| compound | case | method | remark | initial-state part of the W 4f7/2 shift (relative to W bonded to 6 F in gaseous WF6) [eV] |
|---|---|---|---|---|
| α-cristobalite SiO2(101) with 4.9 single silanols per nm² | W atom (in F4W; bonded to 4 F, and to 2 O of the surface) of the adsorbed product of the step O-H* + O-WF5* → (O)2WF4* + HF (earlier: WF6 binds at O-H and loses F as HF), coverage 0.61 per nm² | r²SCAN ΔSCF on r²SCAN+rVV10 geometries | not checked against measurements; the product may have lower forms; less sure for a transition metal in a compound | -0.79 |
| hydroxylated MgO(111) surface with 13.1 bridging OH groups per nm² | W atom (bonded to 6 F, and to O of the surface) of intact adsorbed WF6, adsorbed at a surface density of 1.09 × 10¹⁴ per cm² | r²SCAN ΔSCF on r²SCAN+rVV10 geometries | not checked against measurements; at best metastable, as a reacted form is lower; a bond of the surface opens; less sure for a transition metal in a compound | -4.62 |